La2Ru3Fe in R-3m, No. 166, Ba-for-La substitution, on 1 of 8 sublattice sites by DFT (r2SCAN) => density of states within about 0.4 eV of the Fermi level 0.934 states/eV per atom, spin polarisation near the Fermi level -17.13 %, net spin moment of the cell 9.872 μB, largest spin moment on one atom 2.863 μB